Calculated properties

formula, space group, theory, min. optical phonon freq. at Γ (imag. as negative) [cm-1]
ZrSe₂, I4̄2d, GGA-PBEsol, 47.57